CaSrGaSi (Amm2) by GGA-PBEsol -> calculated band gap 0.0 eV
Li2InGaS4 (I-4) by r2SCAN+D3(BJ)-ATM -> formation energy -1.2 eV/atom
Cd1 Mg3 S4 (#215), -2.25% uniaxial strain along [001] by GGA-PBEsol (remark: without LO-TO splitting) -> highest zone-center phonon frequency 344 cm-1
F6 Ni1 Sn1 (#148) by r²SCAN (remark: without LO-TO splitting) -> highest zone-center phonon frequency 612 cm-1